| formula | space group | system | functional | result |
|---|---|---|---|---|
| Co2NiCu2Al5 | Cm, monoclinic | - | r²SCAN | unit-cell edge length a 11.69 Å; lattice parameter b 4.008 Å; cell length c 6.645 Å; density ρ 5.608 g cm⁻³; mean nearest-neighbour distance 2.404 Å; β angle of the conventional unit cell 123.4 degrees |
| SnAsSe | Pnna, orthorhombic | - | r²SCAN+rVV10 | unit-cell edge length a 5.445 Å; lattice parameter b 10.86 Å; cell length c 11.87 Å; density ρ 5.160 g cm⁻³; mean nearest-neighbour distance 2.518 Å |
| AlGaN2 | P3m1, trigonal | - | HSE06 | unit-cell edge length a 3.131 Å; cell length c 15.35 Å; density ρ 4.769 g cm⁻³; mean nearest-neighbour distance 1.905 Å; distance from gallium to the closest atom in its first coordination shell 1.926 Å; distance from Ga to its farthest first-shell neighbor 1.956 Å |
| SrCaFeN2 | C2/m, monoclinic | -0.75% strain applied along the [100] axis | HSE06 | unit-cell edge length a 11.78 Å; lattice parameter b 4.964 Å; cell length c 7.636 Å; density ρ 3.901 g cm⁻³; mean nearest-neighbour distance 2.127 Å; distance from nitrogen to the closest atom in its first coordination shell 1.890 Å |
| HfTiPt9In | I4/mmm, tetragonal | at 8 GPa | r²SCAN | unit-cell edge length a 5.577 Å; cell length c 23.64 Å; density ρ 18.95 g cm⁻³; mean nearest-neighbour distance 2.739 Å; distance from titanium to the closest atom in its first coordination shell 2.703 Å; distance from Ti to its farthest first-shell neighbor 2.801 Å |
| C12H10Cl2ZnN2O4 | P-1, triclinic | -3% strain applied along the [100] axis | HSE06+D3 | unit-cell edge length a 3.495 Å; lattice parameter b 6.666 Å; cell length c 14.10 Å; density ρ 1.982 g cm⁻³; mean nearest-neighbour distance 1.252 Å; distance from oxygen to the closest atom in its first coordination shell 1.015 Å |
| BaPbTiNbO6 | I4/mmm, tetragonal | - | r²SCAN | unit-cell edge length a 5.697 Å; cell length c 16.12 Å; density ρ 7.382 g cm⁻³; mean nearest-neighbour distance 2.160 Å; distance from oxygen to the closest atom in its first coordination shell 2.005 Å; distance from O to its farthest first-shell neighbor 2.025 Å |
| Hf2ZrCo | Cmc21, orthorhombic | -1.6% strain applied along the [100] axis | r²SCAN | unit-cell edge length a 3.146 Å; lattice parameter b 10.76 Å; cell length c 9.072 Å; density ρ 10.97 g cm⁻³; mean nearest-neighbour distance 2.561 Å; distance from zirconium to the closest atom in its first coordination shell 2.557 Å |